HSE06 ΔSCF on r2SCAN geometries run on amorphous In-Zn oxide (In:Zn = 1:3), nearest metal to an H on metal at an O vacancy holding two H (charge +2) (remark: not checked against measurements; a learned potential made the glass) finished: scatter (1σ) of the core-level Zn 2p binding-energy shift (over 5 sites where that is Zn) = 0.29 eV